{"compound": "Rb2KRhCl6", "space_group": "P-3m1", "system": "(10-10) surface, 12.1 Å thick film", "method": "rev-vdW-DF2", "E_vac − E_CBM [eV]": 3.53}